Simulation summary

Crystal & Symmetry & Case & Functional & Remark & Result \\
\hline
Cr$_2$NiGe & P4/mmm & - & PBEsol & doubtful: the cell is unstable against strain in DFT & elastic constant C11 241.9 GPa; elastic constant C12 297.4 GPa; elastic constant C13 169.0 GPa; elastic constant C33 354.4 GPa; elastic constant C44 123.0 GPa \\
LaF$_2$I & R$\bar{3}$m & -3% isotropic strain within the (0001) plane & r²SCAN+D3(BJ) & - & energy relative to the unstrained cell 24.31 meV/atom; mean in-plane stress, positive in tension -6.001 GPa \\